compound  symmetry  system  method  remark  result
CsNa5Bi2  P3m1, No. 156  -  N12-SX  doubtful: the run may have ended in a false, metastable or unconverged electronic or spin state  computed min. direct gap 0.189 eV
ScZrIn  I4mm, No. 107  (100) slab, thickness t = 6.6 Å  r²SCAN  -  mean NN distance 3.050 Å; slab thickness between the outermost nuclei 4.995 Å; shortest interatomic distance 2.976 Å
YScIn2N4  P21/m, No. 11  La_Y defect, substitution level 1/4  r²SCAN  -  substitutional energy 1.5 eV
Ca5RhPd4  P4/mmm, No. 123  (110) slab, thickness t = 7.4 Å  r2SCAN+SOC  -  computed energy gap 0.0 eV
Hg6Cd2SeS3Te4  Pm, No. 6  -  Stillinger-Weber (force field)  -  bulk modulus B_0 48 GPa
BaPdN  P42/mmc, No. 131  O_N defect, substitution level 1/8  rev-vdW-DF2  doubtful: it includes the strain energy of another functional's geometry  substitutional energy -2.9 eV
NbAg2  P6/mmm, No. 191  -  SOGGA  -  electronic DOS in a window of about ±0.4 eV centered on the Fermi energy 0.376 states/eV per atom
Zr2IrCo  Cmcm, No. 63  -  GGA-PBEsol  -  θ_D from elastic constants 300.4 K